Crystal; Symmetry; Case; Functional; Remark; E_ads(dissociated NH3, adjacent fragments, RPBE) [eV]
Ti5CN4; R-3m, #166; (10-110)-oriented surface; RPBE; on (1 0 −1 10), N next to Ti, H to N; 0.59
TiWMnCo3Ge3; Pmn21, #31; (010)-oriented surface; RPBE; on (010), next to Co and Mn; -1.02